Crystal & Space group & Theory & Result & experiment \\
\hline
CoPtPd$_2$Si$_4$ & Pm & r²SCAN & D$_{calc}$ 8.585 g/cm³; average nearest-neighbour interatomic distance 2.357 Å; a-axis length 5.418 Å; b-axis length 3.446 Å; length of lattice vector c 6.001 Å; conventional unit cell angle β 90.33 deg & - \\
CsAu$_2$PO$_4$ & I-42m & r²SCAN & D$_{calc}$ 8.084 g/cm³; average nearest-neighbour interatomic distance 1.953 Å; a-axis length 5.862 Å; length of lattice vector c 7.433 Å; average nearest-neighbor distance at the 18-coordinate Cs site 3.312 Å & - \\
W$_4$PtGaS$_8$ & F-43m & r²SCAN & D$_{calc}$ 8.185 g/cm³; average nearest-neighbour interatomic distance 2.286 Å; a-axis length 10.07 Å; average nearest-neighbor distance at the 4-coordinate Pt site 2.192 Å & - \\
Ti$_4$C$_3$Sb & R-3m & r²SCAN & D$_{calc}$ 5.738 g/cm³; average nearest-neighbour interatomic distance 2.222 Å; a-axis length 3.151 Å; length of lattice vector c 35.27 Å; average nearest-neighbor distance at the 12-coordinate Sb site 3.058 Å & - \\
Ta$_3$Fe & Pm-3n & r²SCAN & D$_{calc}$ 15.46 g/cm³; average nearest-neighbour interatomic distance 2.599 Å; a-axis length 5.048 Å; average nearest-neighbor distance at the 14-coordinate Ta site 2.933 Å & - \\
HgCd$_2$S$_2$Se & I4mm & GGA-PBEsol & D$_{calc}$ 7.534 g/cm³; average nearest-neighbour interatomic distance 2.715 Å; a-axis length 3.887 Å; length of lattice vector c 16.59 Å; average nearest-neighbor distance at the 6-coordinate Hg site 2.763 Å & - \\
SrAu$_2$Ga$_2$ & Fddd & r²SCAN & D$_{calc}$ 9.055 g/cm³; average nearest-neighbour interatomic distance 2.701 Å; b-axis length 11.20 Å; average nearest-neighbor distance at the 4-coordinate Au site 2.583 Å & - \\
KHF$_2$ & P6$_3$/mmc & HSE06 & D$_{calc}$ 1.860 g/cm³; average nearest-neighbour interatomic distance 1.520 Å; a-axis length 4.079 Å; length of lattice vector c 9.675 Å; average nearest-neighbor distance at the 6-coordinate K site 2.684 Å & KHF2 (α, I4/mcm): density 2.37 g/cm³ (relative density) \\